Fe [Im-3m], cleavage on the (110) plane, cut between atomic planes 1.97 Å apart by PBEsol → tensile stress across the cleavage plane when rigidly opened by 1.4 Å 20.8 GPa, tensile stress across the cleavage plane when rigidly opened by 1.9 Å 11.2 GPa, tensile stress across the cleavage plane when rigidly opened by 2.6 Å 4.34 GPa, tensile stress across the cleavage plane when rigidly opened by 3.6 Å 0.85 GPa
amorphous oxide with a metal composition of In:Ga:Zn = 1:3:6, Zn atom (bonded to 5 O; 3.47 Å from the defect) at interstitial H (charge -1; as H on metal; nearest metals Zn at 1.7 Å, Zn at 1.7 Å, Ga at 2.6 Å, Zn at 2.7 Å and Ga at 3.0 Å) by HSE06 on r²SCAN geometries (remark: such values missed their lab check; a learned potential made the glass; usually not the lowest form at this charge) → ⁶⁷Zn quadrupole coupling C_Q (eQV_zz/h) -20.1 MHz
bare Ru(0001), reaction [C2H3O2]* + Ru(EtCp)(dmpd) → dmpd* + [C2H3O2]Ru(EtCp)* (Ru(EtCp)(dmpd) = (2,4-dimethylpentadienyl)(ethylcyclopentadienyl)ruthenium) at a full inhibitor layer of acetic acid (bound by AcOH → C2H3O2* + ½ H2; 7.6 per nm²), less one molecule per cell,, 1.57 nm² cell, gas at 10 Pa by transition-state theory on r²SCAN+rVV10 (remark: not checked against measurements; from a constrained structure, not a true saddle; the final products' energy is unknown; with estimated vibrations) → base-10 logarithm of the per-site net rate in s⁻¹ at 150 °C, assuming no competing reactions -49.3, base-10 logarithm of the per-site net rate in s⁻¹ at 250 °C, assuming no competing reactions -40.1, base-10 logarithm of the per-site net rate in s⁻¹ at 350 °C, assuming no competing reactions -33.8
pyrrole adsorbed on 4H-SiC(0001), with one OH on each top Si atom, coverage 1.02 per nm², intact by r²SCAN+rVV10 (remark: an idealized termination) → minimum H-bond length, surface O-H···N (H···acceptor distance) 2.23 Å
layered hexagonal phase of AlN with an indium cation fraction of 16.7%, constrained to stay flat, clamped to the wurtzite phase's (0001) plane at +2% biaxial strain, one quasi-random Al40In8N48 cell by r²SCAN+rVV10 → mean Al charge state from Bader partitioning, positive for electron loss 2.52 e, mean In charge state from Bader partitioning, positive for electron loss 1.65 e, mean N charge state from Bader partitioning, positive for electron loss -2.37 e
vacancy-compensated ZB Ga₀.₇₅Sc₀.₂₅N (4.17% of cation sites and 4.17% of N sites vacant), stress-free, one quasi-random Ga34Sc12N46 cell by r2SCAN (remark: not checked against measurements) → energy relative to the wurtzite phase 81.1 meV per formula unit
Si dangling bond (backed by two O and one Ge) near the interface of SiO2 on Ge(001), 1.1 Å into the amorphous SiO2 from interface 2, total charge 0, reaction: Si• + H2O → Si-OH + H by r²SCAN+rVV10 (remark: one path at one site in one model; the released atom ends up bonded, not free; more than one step, with one saddle converged; not checked against measurements) → TS energy referenced to the separated reactants, neutral dangling bond and gas-phase H₂O -0.14 eV
clean Ru(0001) vs. amorphous SiO₂ with 4.1 OH/nm², initial uptake of tricarbonyl(1,3-cyclohexadiene)ruthenium after the inhibitor trimethoxy(propyl)silane (100 Pa; a layer with a one-molecule gap in each cell wherever it stays), precursor at 10 Pa by transition-state theory on r²SCAN+rVV10 (no better than guessing on published processes) (remark: this method missed its lab check on sticking probabilities; first steps on ideal surfaces, not a film's selectivity; one patch of a glass that a learned potential made; the limits are for a further step that takes 1 s or no time; the slab has a lower form; this approach missed its lab check on selectivity; uptake on Ru(0001) may be too high; uptake on SiO2 may be too low) → lower limit of log_10[R_uptake(Ru(0001))/R_uptake(SiO₂)] at 150 °C 4.6, lower limit of log_10[R_uptake(Ru(0001))/R_uptake(SiO₂)] at 250 °C 4.8, lower limit of log_10[R_uptake(Ru(0001))/R_uptake(SiO₂)] at 350 °C 4.9, upper limit of log10 of the uptake rate on Ru(0001) over that on SiO₂ at 150 °C 12.4, upper limit of log10 of the uptake rate on Ru(0001) over that on SiO₂ at 250 °C 13.5, upper limit of log10 of the uptake rate on Ru(0001) over that on SiO₂ at 350 °C 12.0
the gas-phase reaction Hf(CH3O)3Cp + cyclo[CH2SiH2CH2SiH2] → Hf(CH2SiH2CH2SiH2OCH3)(CH3O)2Cp, second reactant: a molecular model of a carbosilane ring of two Si; surface modeled: a low-k organosilicate by PW6B95-D3(BJ)//ωB97X-D3(BJ) (remark: not checked against measurements) → enthalpy of activation at 298 K (singlet pathway, from separated reactants) 36.3 kJ/mol
single O-for-Ni substitution 0.7 Å under the terminating Si plane of NiSi₂(111), O relaxes off the site by RPBE on rescaled rev-vdW-DF2 geometries (remark: the same calculation in rev-vdW-DF2 missed its lab check on pure metals) → substitutional defect formation energy E_f (μ_O from gas-phase H₂O minus H₂, μ_Ni from the ferromagnetic elemental solid) 1.62 eV, E_segr from a like site at 3.8 Å depth to this site (negative if exothermic) -0.99 eV
electron-attachment-induced SiCl₃ loss from gas-phase Ta(SiCl₃)Cl₄ giving TaCl₄⁻ by ωB97M-V//ωB97X-D3(BJ) (remark: not checked against measurements; a ground state's spin is unsure) → thermodynamic threshold (T = 0 K) 0.00 eV
NiSb₃Zr₅ [P6₃/mcm, no. 193], r2SCAN structure by r²SCAN + SOC + Boltzmann transport with a constant relaxation time (remark: the same calculation in r2SCAN missed its lab check on Hall coefficients for a constant mean free path; the mean Hall coefficient's sign depends on the scattering that is assumed; so anisotropic that a polycrystal's value can lie far from the mean) → ordinary Hall coefficient for B ∥ a and ωcτ ≪ 1 at 295 K (RH < 0 for electrons) -0.230 ×10⁻¹⁰ m³/C, ordinary part of the weak-field Hall coefficient at 295 K for H//c (RH < 0 if electron-like) -5.89 ×10⁻¹⁰ m³/C, direction-averaged ordinary low-field Hall coefficient RH at 295 K (negative for electrons) -2.12 ×10⁻¹⁰ m³/C
the aqueous cleavage of the Ge-Si bond of GeH(GeH3)(SiH3)-SiH3 (a cluster model of SiGe) by F⁻, 3 further explicit waters, etchant at 1 mol/L, direct path with no adduct by r²SCAN-D4/SMD//B3LYP-D4 (remark: this method missed its lab check; ωB97M-V's barriers for Ge and SiGe are far above those from measured etch rates) → activation free energy at 25 °C (largest rise from the reactants or any earlier minimum) 181.3 kJ/mol, log10 of the Eyring rate constant per bond (s⁻¹) at 25 °C and 1 M etchant -19.0
OZn, oxygen–zinc divacancy, charge +1, spin 1/2, about C1 symmetry, nucleus: O with 4 Zn at 1.95 to 1.98 Å, 3.02 Å from the atom with the most spin by PBEsol on HSE06 geometries → ¹⁷O Fermi contact term -1.35 MHz, electron–nuclear dipolar coupling constant T for ¹⁷O (A∥ = A_iso + 2T) -7.00 MHz, ¹⁷O NQCC -0.52 MHz, N↑ − N↓ in the atom's Voronoi cell 0.041 electrons
CCCCC* → CCCC* + C* on Rh(111) by rev-vdW-DF2 (remark: this method missed its lab check) → forward barrier Ea,fwd, referenced to the adsorbed reactant 1.13 eV
beta-Si3N4 [P63/m], B on Si's site next to a vacancy of N, charge +1, spin 1/2, on the N site with 3 Si at a mean 1.73 Å, about Cs symmetry, nucleus: N with 3 Si at 1.70 to 1.75 Å, 1.7 Å from the atom with the most spin, mean of 2 alike by HSE06 (remark: this charge is never the stable one) → p-orbital spin population in the atom's PAW sphere 0.023 electrons
W self-diffusion in bulk bcc W by PBEsol (remark: the same calculation in r2SCAN missed its lab check) → migration barrier of the W vacancy 1.76 eV, migration barrier of the W self-interstitial 0.00 eV
Al₂Sc [Fd-3m, no. 227], anti-site disordering, long-range order parameter 0.76, where 1 is ordered and 0 random by PBEsol → density ρ 3.00 g/cm3, volume change relative to the perfect crystal with the same number of lattice sites (uncertainty at least 0.5 percentage points) 2.4 %
gaseous BH(NH3), name: amminehydridoboron by binary-encounter-Bethe (BEB) theory on Hartree-Fock orbitals with an ωB97M-V threshold (remark: not checked against measurements; a ground state's spin is unsure) → electron-impact total ionization cross section (TICS) at 8 eV 0.645 Å², electron-impact total ionization cross section (TICS) at 10 eV 1.51 Å², electron-impact total ionization cross section (TICS) at 12 eV 2.20 Å², electron-impact total ionization cross section (TICS) at 15 eV 3.05 Å², electron-impact total ionization cross section (TICS) at 20 eV 4.13 Å², electron-impact total ionization cross section (TICS) at 30 eV 5.73 Å²
Mo2N [I41/amd], r2SCAN structure by HSE06 + Boltzmann transport with a constant mean free path (remark: the same calculation in r2SCAN missed its lab check; the lattice has imaginary phonons at 295 K in one or more functionals) → ordinary Hall coefficient for B ∥ a and ωcτ ≪ 1 at 295 K (RH < 0 for electrons) -1.25 ×10⁻¹⁰ m³/C, ordinary part of the weak-field Hall coefficient at 295 K for H//c (RH < 0 if electron-like) -1.61 ×10⁻¹⁰ m³/C, direction-averaged ordinary low-field Hall coefficient RH at 295 K (negative for electrons) -1.37 ×10⁻¹⁰ m³/C
OH-terminated amorphous InGaZnO₄ (6.9 OH nm⁻²), B atom (bonded to 3 Cl, and to O of the surface) of intact adsorbed BCl3, coverage 0.86 per nm² by r²SCAN+rVV10 (remark: one small patch, and a learned potential made the glass; the surface is metastable, as it has a lower form; a bond of the surface opens) → smallest bond length d(B–Cl) 1.82 Å, length of the longest boron–chlorine bond 2.01 Å, adsorbate–surface B–O bond length 1.37 Å, height above the topmost non-hydrogen atom of the adsorbate-free surface -0.4 Å
Hf in place of Ga at the 180° domain wall on (21-30) in wurtzite GaN, an IDB* with a kink every 2½ cells, whose step moves those kinks, charge +1, one defect per 87 Å² of wall by LDA on r²SCAN+rVV10 geometries (remark: not checked against measurements; uncorrected for its images' field, which can attract the wall) → ΔE‡ of the domain-wall step through the defect, easier direction 0.800 eV, barrier to the wall stepping through the defect in the less favourable direction 0.805 eV, ΔE_barrier for the DW to pass the defect, overall, easier direction 1.287 eV, overall energy barrier for the domain wall to pass the defect, harder direction 1.311 eV
bare (0001) surface of α-Al₂O₃, C atom (bonded to 2 O and C, and to O of the surface) of intact adsorbed CF3COOH, coverage 0.73 per nm² by PBEsol ΔSCF on r²SCAN+rVV10 geometries (remark: its lab check passed, but had no case like this; at best metastable, as a reacted form is lower; a bond of the surface opens) → C 1s core-level binding energy (CLBE, from the surface's pre-adsorption vacuum level, aligned to one measured peak) 294.66 eV
layered hexagonal phase of AlN with a scandium cation fraction of 50%, constrained to stay flat, clamped to the wurtzite phase's (0001) plane at +1% biaxial strain, one quasi-random Al24Sc24N48 cell by r²SCAN+rVV10 (remark: not checked against measurements) → relative energy (wurtzite film = 0) 40.9 meV per formula unit
amorphous HfO2 between TiN(001) electrodes with 5.2 more O per nm², O atom (bonded to 1 Ti at 1.96 Å and 2 Hf at 2.09 to 2.24 Å; 2.3 Å from the defect's centre; 2.1 Å into the amorphous HfO2 from the electrode's outer plane) at an O vacancy (2.1 Å into the amorphous HfO2 from the electrode's outer plane) in a stack by r2SCAN (remark: one small model of the interface; the stack has a lower, rebuilt form) → q_Bader(O) in the ground state -1.32 e, screening charge (electrons gained) on the core-hole atom in bands within roughly 1 eV of EF 0.00
NaTaO₃ (defect pyrochlore), stress-free by r²SCAN+rVV10 (remark: not checked against measurements; the defect-pyrochlore cell's phonons weren't tested) → energy with the perovskite phase taken as zero 644.6 meV per formula unit
CoSn-type InNi, (10-10) top surface, current along [0001], single crystal with fully diffuse surfaces by r²SCAN + a Boltzmann size-effect model (remark: not checked against measurements; its bulk resistivity comes from a calculation that missed its lab check) → line resistivity at 295 K (5 nm CD, aspect ratio 1) 11.2 micro-ohm cm, line resistivity at 295 K (10 nm CD, aspect ratio 1) 7.39 micro-ohm cm, line resistivity at 295 K (20 nm CD, aspect ratio 1) 5.40 micro-ohm cm
reaction MoO(acac)2(OH)* → MoO2(acac)2* + H* on Mo(321), acac: acetylacetonate by r²SCAN+rVV10//rev-vdW-DF2 (remark: the same calculation in rev-vdW-DF2 missed its lab check) → forward barrier Ea,fwd, referenced to the adsorbed reactant 0.91 eV
atomic F overlayer on Ni-terminated δ-Ni₂Si(100), with axes b < a < c, 1.05 nm² cell by RPBE//rev-vdW-DF2 (remark: not checked against measurements; the surface itself rearranges) → mean reaction energy per adsorbate for forming the adlayer from F₂(g), at 5.7 nm⁻² -3.23 eV, mean reaction energy per adsorbate for forming the adlayer from F₂(g), at 7.6 nm⁻² -3.19 eV, mean reaction energy per adsorbate for forming the adlayer from F₂(g), at 9.6 nm⁻² -3.06 eV, mean reaction energy per adsorbate for forming the adlayer from F₂(g), at 11.5 nm⁻² -2.99 eV
Si0.5Ge0.5(100)-(2×1), with one F on each dimer atom, etch step (*Ge)2(*SiF)GeF + F(g) → (*Ge)2GeF2 + *SiF• (F• breaking the Ge-Si dimer bond, from the Ge side), 1.22 nm² cell by rev-vdW-DF2//r²SCAN+rVV10 (remark: not checked against measurements; one random arrangement of the alloy) → reaction energy from the separated reactants to the product -3.38 eV
AlN(10-10) with all Al on-top sites singly occupied by NH₂ and all N on-top sites by H, band of the rock of NH2 bonded to Al (2 modes per cell) at the reacting site before the step N-H* + SiMe3(NMe2) → N-SiMe3* + HNMe2, 0.9 nm² cell by r²SCAN+rVV10 (remark: not checked against measurements; less sure, as it couples to atoms that were held) → IIR per cell (E ⊥ surface) 4.8 km/mol
Ga-Zn-O in the amorphous phase (Ga:Zn at. ratio 1:1), O atom (bonded to 2 Ga and 1 Zn at 1.82 to 1.96 Å), defect-free, quenched sample 1 by HSE06 on r²SCAN geometries (remark: such values missed their lab check; a learned potential made the glass) → NQCC C_Q for ¹⁷O 5.79 MHz